Computed values

Within r²SCAN+rVV10//rev-vdW-DF2, splitting of chemisorbed C2H4 into adsorbed CH2CH and a hydrogen adatom on Si-terminated Mo3Si(110) (remark: not checked against measurements) is found to have a reaction energy relative to isolated adsorbed species, without coadsorbate interactions of 0.14 eV.
The reaction Si-O + HCl → Si-Cl + H-O of one molecule with one Si-O bond in fluorine-doped silicate glass (SiOF) with 7 at% F (Si36F8O68 supercell) (at a typical Si–O–Si linkage of 136°, breaking bond 1.6 Å, target Si bonded to 3 O and 1 F, leaving O to 2 Si) was studied in r²SCAN+rVV10 (remark: this method missed its lab check on reaction energies; the glass is a bond-switching model), where its energy of the product minus that of the free molecule plus the empty glass equals 0.67 eV.
The reaction H2O(g) → OH* + H* (dissociative adsorption) at two neighbouring atoms of a step's edge (bare Si and bare Si) on stepped (000-1) surface of 4H-SiC (bilayer step height), all other surface sites capped by H (in-plane supercell area 2.62 nm²) was studied in rev-vdW-DF2//r²SCAN+rVV10 (remark: not checked against measurements; a structure isn't fully relaxed; its electronic state is in doubt), where its overall reaction energy, from the separated reactants to the product equals -3.93 eV.
Within r²SCAN+rVV10//rev-vdW-DF2, NH3* + Cl* → NH2* + HCl* on NiAl(110) (Al/Ni termination) (remark: not checked against measurements) is found to have a reaction energy relative to isolated adsorbed species, without coadsorbate interactions of 1.47 eV.
Within r²SCAN+rVV10//rev-vdW-DF2, the H2_ad → 2 H_ad step on the Si-terminated (112) slab of tetragonal MoSi2 (remark: not checked against measurements) is found to have a reaction energy relative to isolated adsorbed species, without coadsorbate interactions of -1.19 eV.
Within optB88-vdW//r²SCAN+rVV10, the reaction [C2F3O2]* + Ru(tmm)(CO)3 → [C2F3O2]Ru(tmm)(CO)2* + CO (Ru(tmm)(CO)3 = tricarbonyl(trimethylenemethane)ruthenium) at a full inhibitor layer of CF3COOH (bound by CF3COOH + NH2* → C2O2F3* + NH3; 3.4 per nm²) on a-Si3N4 slab terminated by NH2 (4.3 nm⁻²) and NH (4.3 nm⁻²) (in-plane cell area 1.16 nm²) (remark: not checked against measurements; its edge-sharing tetrahedra may be unusually reactive; one patch of a glass that a learned potential made; the slab has a lower form) is found to have a reaction energy to the adsorbed products, relative to the separated reactants of 0.82 eV and an overall energy change of reaction from isolated reactants to isolated products of 1.05 eV.
CH2C(O)CHCO* → CHC(O)CHCO* + H* on Ru(10-11) was studied in optB88-vdW//rev-vdW-DF2 (remark: not checked against measurements), where its reaction energy relative to isolated adsorbed species, without coadsorbate interactions equals 0.25 eV.
splitting of chemisorbed CH3CH2CH2CH3 into adsorbed CH3CH2CH2CH2 and a hydrogen adatom on Al-terminated Al3Ti(110) was studied in optB88-vdW//rev-vdW-DF2 (remark: not checked against measurements), where its reaction energy relative to isolated adsorbed species, without coadsorbate interactions equals 0.54 eV.